With MACE-MPA-0 (machine-learned potential), we obtain for Ti3Mn3Cr2 (space group R-3m) a transverse speed of sound in a polycrystal of 3.155 km/s and an elastic Debye temperature of 448.6 K. Calculations on a neutral V-on-Pt antisite (next to 3 Pd, 8 Pt and 1 V) in VPt4Pd2 (space group C2/m) (28-atom cell) with DFT-HSE06 yield a density of states within about 0.4 eV of the Fermi level of 0.650 states/eV per atom. With PET-OMat-S+D3(BJ) (machine-learned potential), we obtain for a Cl-for-Se substitution (6-fold site) in paraguanajuatite (Bi2Se3) (1 in every 21 substituted) a substitution energy of -0.83 eV. Calculations on Ti2NbCo8Al (space group Fmmm) with DFT-PBEsol yield a volume of 11.5 Å³/atom. With DFT-PBEsol, we obtain for Hg substituting for Al (site 5 of 5) in Ni2Al9 (space group P21/c) (1 in 36) a substitution energy of 0.61 eV. With BEEF-vdW, we obtain for Cu2MnSiS4 (space group I-42m) a net moment of 0.62 μB/atom. With MGGAC, we obtain for a Ru-for-Fe substitution in Ba3MgFe2O9 (space group P-3m1) (1 in every 6 substituted) a net spin moment of the cell of 0.005 μB and a largest spin moment on one atom of 2.503 μB. With DFT-PBEsol, we obtain for Ti2Co (space group Fd-3m) a density of states within about 0.4 eV of the Fermi level of 1.272 states/eV per atom. Calculations on the neutral W vacancy (site 4 of 4) in TaW4MoN6 (space group P3m1) (cell size N_atoms = 48) with DFT-r2SCAN yield a density of states within about 0.4 eV of the Fermi level of 0.545 states/eV per atom. Calculations on a Sb-for-Sn substitution in Pb3SnSe2Te2 (space group P4mm) (1 in every 4 substituted) with DFT-r2SCAN (remark: doubtful: it includes the strain energy of another functional's geometry) yield a substitution energy of 0.98 eV. With MACE-MPA-0 (machine-learned potential), we obtain for MnNi4Ge6 (space group I-42m) an energy of formation of -0.13 eV/atom. Calculations on a Zr-for-Al substitution (site 1 of 2) in SrAl4O7 (space group C2/c) (1 in every 8 substituted) with r2SCAN+rVV10 (remark: doubtful: differences from other cells or methods may come from unequal k-meshes, smearings or other settings) yield a largest spin moment on one atom of 0.266 μB. Calculations on a S-for-O substitution (next to 2 Ir and 1 Ni) in IrNiO4 (space group I4_1md) (1 in every 16 substituted) with DFT-r2SCAN yield a density of states within about 0.4 eV of the Fermi level of 0.435 states/eV per atom, a spin polarisation near the Fermi level of 15.13 %, a net spin moment of the cell of 4.672 μB and a largest spin moment on one atom of 1.353 μB. With DFT-HSE06, we obtain for RhCoCuAl3 (space group C2) a density of states within about 0.4 eV of the Fermi level of 0.328 states/eV per atom. Calculations on the (100) surface plane of MnAuO3 (space group P2_1/m) (8.9 Å thick layer) with HISS (remark: not the ground state) yield a largest spin moment on one atom of 3.633 μB. With DFT-r2SCAN, we obtain for a neutral In-on-As antisite defect (next to 3 Ga and 1 In) in InGa3N2As2 (space group Pm) (cell size N_atoms = 32) a density of states within about 0.4 eV of the Fermi level of 0.162 states/eV per atom.